Calculated properties

formula	space group	case	functional	remark	effective mass of electrons [m0]
P2O5	P63/mmc	-	TPSS	-	0.59
CdHgMgTe3	P3m1	-	GLLB-SC	-	0.07
BaCa4Se2Te3	Cm	(010) biaxial strain, ε∥ = +2.4%, ε⊥ = 0	GGA-PBEsol	doubtful	0.38
Tl2MnSiTe4	I-42m	-	r2SCAN+rVV10	-	0.46